DFT results

r2SCAN+rVV10 predicts that the reaction Ga(C2H5)3(g) → Ga(C2H5)2* + C2H5* (dissociative adsorption; Ga(C2H5)2 goes to the P atom and C2H5 to the In atom) at two top atoms that face each other across a trough (bare In and bare P) on clean InP (110) facet (1.47 nm² cell) has a formed Ga-P bond length in the final state (FS) of 2.39 Å and a formed C-In bond length in the final state (FS) of 2.26 Å.